First-principles data

DFT-HSE06 gives a Pd dopant on a Hf site (PdHf) in monoclinic HfO2 [P21/c] (charge +1, spin 1/2, about C1 symmetry, nucleus: O with 3 Hf at 2.03 to 2.16 Å, 2.94 Å from the atom with the most spin) a Np↑ − Np↓ in the atom's PAW sphere of 0.024 electrons.